First-principles data

1. Ag6GaAl [No. 148]: r2SCAN heat of formation 0.04 eV per atom
2. NaCeSe4 [No. 125]: r2SCAN+rVV10 heat of formation -1.29 eV per atom